First-principles data

According to MACE-MPA-0 (machine-learned potential), ThHf3Pd12 [P-3m1] has a polycrystalline transverse sound velocity of 2.402 km s⁻¹ and a θ$_D$^el of 312.5 K. At the LDA level, Ba4I5Cl3 [Pm] shows a polycrystalline transverse sound velocity of 1.563 km s⁻¹ and a θ$_D$^el of 159.7 K. According to MACE-MPA-0 (machine-learned potential), orthorhombic PdPt$_3$S$_4$ [Fmmm] has a polycrystalline transverse sound velocity of 1.736 km s⁻¹ and a θ$_D$^el of 218.3 K. According to GGA-PBE, Al5P4As [R3m] has a polycrystalline transverse sound velocity of 4.194 km s⁻¹ and a θ$_D$^el of 500.1 K. According to GGA-PBEsol, tetragonal ordered Hf$_{0.5}$Zr$_{0.5}$N [P4/mmm] has a polycrystalline transverse sound velocity of 3.955 km s⁻¹ and a θ$_D$^el of 577.5 K. At the PET-OMat-S+D3(BJ) (machine-learned potential) level, Hf5GeN8 [R-3m] shows a polycrystalline transverse sound velocity of 2.724 km s⁻¹ and a θ$_D$^el of 390.7 K. At the PET-MAD-S 1.6 (machine-learned potential) level, CsRbAg2F6 [I422] (remark: doubtful) shows a polycrystalline transverse sound velocity of 2.007 km s⁻¹ and a θ$_D$^el of 261.5 K. According to PET-MAD-S 1.6 (machine-learned potential), triclinic TaNbPN [P1] has a polycrystalline transverse sound velocity of 3.687 km s⁻¹ and a θ$_D$^el of 511.3 K.